Simulation summary

PBE0-D3(BJ)/SMD//B3LYP-D4 run on aqueous-phase silicon–oxygen bond cleavage by H3PO4 in hydrogen silsesquioxane modeled as the SiH(OH)2–OSiH3 cluster, 3 extra explicit H2O, [etchant] = 1 M, associative pathway (remark: this method missed its lab check) finished: Gibbs free energy of the reactant complex relative to the separated reactants at 25 °C = 11.4 kJ/mol, ΔG‡(TS1) vs. separated reactants (Si–O formation, 25 °C) = 52.0 kJ/mol, ΔG of the first intermediate (adduct) vs. separated reactants at 25 °C = 42.6 kJ/mol, TS2 free energy referenced to the free reactants (H-transfer step, T = 25 °C) = 62.0 kJ/mol, Gibbs energy ΔG of the 2nd intermediate (addition complex) relative to the infinitely separated reactants at 25 °C = 64.1 kJ/mol, G_rel of the 3rd TS (Si-O bond-breaking step, T = 25 °C, zero at isolated reactants) = 67.2 kJ/mol